First-principles data

Crystal	Method	Result
TiCl on (131)-oriented C54 TiSi2 with a mixed Si/Ti terminating layer (crystal axes chosen so that a < b < c)	rev-vdW-DF2	minimum adsorbate–surface Ti–Si distance 2.31 Å; shortest adsorbate-surface Ti-Ti bond length 2.91 Å; minimum adsorbate–surface Cl–Ti distance 2.46 Å; Ti–Cl bond distance in the adsorbate 2.42 Å
TiCl4 bound to the Si-terminated (210) face of TiSi (unit cell with b < c < a)	rev-vdW-DF2	minimum adsorbate–surface Ti–Si distance 2.53 Å; shortest adsorbate-surface Ti-Ti bond length 3.10 Å; minimum adsorbate–surface Cl–Ti distance 2.37 Å; maximum Ti-Cl bond length within the adsorbate 2.45 Å